Simulation summary

When the complex formed by a vacant carbon site and a vanadium atom occupying a silicon lattice site in 4H-SiC in P6₃mc (C(h) and Si(h) sites, total moment 0 μB at q = -1 and 1 μB at q = -2, metastable geometry at q = -2) is calculated with DD-r2SCAN (remark: from an extrapolated curve; such barriers missed their lab check, and real ones can be far lower), the E_b,n (classical, CC diagram, q = -1 before capture) is 0.12 eV.

We ran HSE06 hybrid DFT on F on O's site next to a vacancy of O in alpha-Al2O3 in R-3c (net spin 0 μB at charge +1 and 1 μB at charge 0, in a metastable form at charge +1) (remark: such barriers missed their lab check, and real ones can be far lower) and found that its E_b,n (classical, CC diagram, q = +1 before capture) is 0.01 eV and its electron capture barrier from Marcus theory (initial charge state +1) is 0.01 eV.